First-principles data

crystal & symmetry & functional & result \\
\hline
rhombohedral Sn$_2$K$_2$O$_3$ & - & the study of doping limits (r2SCAN, against HSE06's band edges) & p-type doping limit above the VBM -0.71 eV \\
BaGeTeO6 & P-6c2 & the study of doping limits (r2SCAN, against HSE06's band edges) & p-type doping limit above the VBM 1.82 eV \\
LiNbO3-type ZnTiO3 & R3c & the study of doping limits (r2SCAN, against HSE06's band edges) & p-type doping limit above the VBM 2.04 eV; n-type pinning energy below the CBM 0.92 eV; min(n-type doping limit below CBM, p-type doping limit above VBM) 0.92 eV \\
BaSe2S & P-421m & the study of doping limits (r2SCAN+rVV10, against HSE06's band edges) & p-type doping limit above the VBM -0.10 eV \\
ZnInAsTe & Pmn21 & the study of doping limits (r2SCAN+rVV10, against HSE06's band edges) & p-type doping limit above the VBM 0.04 eV; n-type pinning energy below the CBM 0.11 eV; min(n-type doping limit below CBM, p-type doping limit above VBM) 0.04 eV \\
orthorhombic CuSbSe & Pnma & the study of doping limits (r2SCAN+rVV10, against HSE06's band edges) & p-type doping limit above the VBM -0.86 eV; n-type pinning energy below the CBM 0.08 eV; min(n-type doping limit below CBM, p-type doping limit above VBM) -0.86 eV \\
double perovskite WCa$_3$O$_6$ & - & the study of doping limits (r2SCAN, against HSE06's band edges) & p-type doping limit above the VBM 1.59 eV; n-type pinning energy below the CBM 0.27 eV \\
perovskite GaYO$_3$ & Pnma & the study of doping limits (r2SCAN, against HSE06's band edges) & p-type doping limit above the VBM 1.15 eV; n-type pinning energy below the CBM 1.23 eV \\